First-principles data

* BaSeS (space group Cmcm, No. 63): rVV10 heat of formation -1.5 eV atom⁻¹
* K4NaLiP2 (space group C2/m): PET-OMat-S+D3(BJ) (machine-learned potential) heat of formation -0.4 eV atom⁻¹
* PtPdZn4 (space group C2/m, No. 12): r²SCAN heat of formation -0.4 eV atom⁻¹
* NbV3Te8 (space group R-3m): rVV10 heat of formation -0.3 eV atom⁻¹
* Zr3Ru2Si4 (space group C2/m, No. 12): mBEEF (remark: doubtful: it includes the strain energy of another functional's geometry) heat of formation -0.8 eV atom⁻¹
* RuFeAl2 (space group Fm-3m, No. 225): PET-OMat-S (machine-learned potential) heat of formation -0.5 eV atom⁻¹
* AgCuIn2Te4 (space group I-42m, No. 121): HSE heat of formation -0.4 eV atom⁻¹
* La2YO3 (space group P-3m1, No. 164): BEEF-vdW (remark: doubtful: it includes the strain energy of another functional's geometry) heat of formation -2.9 eV atom⁻¹